Computed values

* gaseous Ti(OMe)4(SMe2), name: (dimethyl sulfide)tetramethoxotitanium: ωB97M-V//ωB97X-D3(BJ) (remark: not checked against measurements) ionisation energy (vertical) 8.71 eV, adiabatic ionization energy 7.66 eV, EA_ad 0.62 eV, anion vertical electron detachment energy (VEDE) 1.34 eV